Formula  Case  Method  Remark  Log10 of the equilibrium fractional coverage by the intact molecule, ignoring reactions (250 °C)
amorphous SiO2 with 4.1 OH/nm²  tetrakis(dimethylamido)hafnium adsorbed on a full inhibitor layer of bis(dimethylamino)dimethylsilane (bound by SiMe2(NMe2)2 + H* → SiC4H12N* + C2H7N; 2.1 per nm²), less one molecule per cell,, 1.45 nm² cell, gas at 10 Pa  transition-state theory on HSE06-D3(BJ)//r²SCAN+rVV10  not checked against measurements; one patch of a glass that a learned potential made; the reference layer relaxed to a lower form; the slab has a lower form; with estimated vibrations  -7.3